We ran r2SCAN+rVV10 on Rb<sub>2</sub>AgCdCl<sub>5</sub> (Cmc2<sub>1</sub>, No. 36) and found that its m*<sub>DOS</sub> (electrons) is 0.44 m_e, its effective DOS N<sub>c</sub> (T = 300 K) is 7.4e+18 cm⁻³, its spacing of the two lowest CBs is 0.55 eV, its valence-band hole effective mass is 4.0 m_e, its m<sub>h</sub>* (DOS) is 5.1 m_e and its N<sub>v</sub> at 300 K is 2.9e+20 cm⁻³.
When RbTlRuBr<sub>6</sub> (P312, No. 149) is calculated with r2SCAN+rVV10, the m*<sub>DOS</sub> (electrons) is 2.2 m_e, the effective DOS N<sub>c</sub> (T = 300 K) is 8.5e+19 cm⁻³, the spacing of the two lowest CBs is 1.42 eV, the valence-band hole effective mass is 5.8 m_e, the m<sub>h</sub>* (DOS) is 12 m_e and the N<sub>v</sub> at 300 K is 9.9e+20 cm⁻³.
We ran r2SCAN+U on Gd<sub>3</sub>Fe<sub>4</sub>CmO<sub>12</sub> (Pm, No. 6) and found that its m*<sub>DOS</sub> (electrons) is 4.8 m_e, its effective DOS N<sub>c</sub> (T = 300 K) is 2.6e+20 cm⁻³, its energy separation to the next conduction band of the same spin is 0.01 eV, its energy separation to the opposite-spin conduction band minimum is 0.01 eV, its valence-band hole effective mass is 6.3 m_e and its m<sub>h</sub>* (DOS) is 5.0 m_e.
We ran r2SCAN+rVV10 on C6O3N6 (P63/m) and found that its m*<sub>DOS</sub> (electrons) is 5.0 m_e, its effective DOS N<sub>c</sub> (T = 300 K) is 2.8e+20 cm⁻³, its spacing of the two lowest CBs is 0.27 eV, its valence-band hole effective mass is 31 m_e, its m<sub>h</sub>* (DOS) is 30 m_e and its N<sub>v</sub> at 300 K is 4.1e+21 cm⁻³.